Be2AlTe2Cl3 [C2] by r2SCAN+rVV10 -> net spin moment 0.00 μ_B/atom
HoNbC2 [Fd-3m] by r2SCAN meta-GGA (remark: 4f moments left out) -> net spin moment 0.00 μ_B/atom
Tc2BeB [Amm2] by DFT (PBE) -> net spin moment 0.00 μ_B/atom
CaHgOBr2 [C2/m] by r2SCAN meta-GGA -> net spin moment 0.00 μ_B/atom
Au3ScCl6 [P-31c] by r2SCAN+rVV10 -> net spin moment 0.00 μ_B/atom
La3InC [Pm-3m] by r2SCAN meta-GGA -> net spin moment 0.00 μ_B/atom
Rb2Be2O3 [Immm] by r2SCAN+rVV10 -> net spin moment 0.00 μ_B/atom
Mo3Se2S4 [Amm2] by r2SCAN+rVV10 -> net spin moment 0.00 μ_B/atom